Formula & System & Functional & Remark & Adsorbate binding energy Eb (more negative = stronger binding) [eV] \\
\hline
acetylacetone (enol) adsorbed on dried amorphous SiO2, with strained, exposed Si and 1.4 free OH per nm² & coverage 0.69 per nm², intact & RPBE-D3//r2SCAN+rVV10 & the same calculation in r2SCAN+rVV10 missed its lab check; one small patch, and a learned potential made the glass; the surface is metastable, as it has a lower form; at best metastable, as a reacted form is lower in r2SCAN+rVV10 & -1.44 \\
Me2NNH2 adsorbed on hydroxylated α-Al2O3(0001), with 15.3 bridging OH per nm² & coverage 0.73 per nm², intact & HSE06-D3//r2SCAN+rVV10 & not checked against measurements & -0.89 \\
HCHO adsorbate on a hydroxylated monoclinic HfO2(-111) surface with terminal and bridging OH coverages of 2.3 and 2.3 per nm², respectively & coverage 0.76 per nm², intact & ωB97M-V//r2SCAN+rVV10 & not checked against measurements; a bond of the surface opens & -1.47 \\
MoCl5 on a Si(100)-(2×1) slab whose dimers each hold one NH2 and one H, with all NH2 on the same side of the row & coverage 0.85 per nm², intact & RPBE-D3//r2SCAN+rVV10 & not checked against measurements; partly dissociated, with a bond stretched by over 18%; a bond of the surface opens & -1.51 \\